Computed values

Q: What does transition-state theory on rev-vdW-DF2//r2SCAN+rVV10 give for the reaction MoCl5 → MoCl4* + Cl* at a full inhibitor layer of pyrrole (bound by pyrrole → C4H4N* + ½ H2; 4.6 per nm²), less one molecule per cell, on bare Mo(110) surface (1.54 nm² cell, gas at 10 Pa) (remark: not checked against measurements; other bonds change too; the inhibitors move aside, over an unknown barrier; the product can fall back, so it assumes a further step that takes 1 s; with estimated vibrations)?
A: The log10 of the net rate per site in s⁻¹, ignoring competing reactions (250 °C) is -0.6, the log10 of the net rate per site in s⁻¹, ignoring competing reactions (400 °C) is -0.5 and the log10 of the net rate per site in s⁻¹, ignoring competing reactions (550 °C) is -0.4.